Q: What does GGA-PBEsol give for H-phase Ti₂AlN ((0001)-plane biaxial strain: -3%, cell clamped out of plane)?
A: The room-temperature resistivity is 14.9 μΩ·cm.
Experiment gives unstrained Ti2AlN (211 MAX phase, P63/mmc) a resistivity of 34.3 μΩ cm (300 K, sample b, residual resistivity ratio 2.8).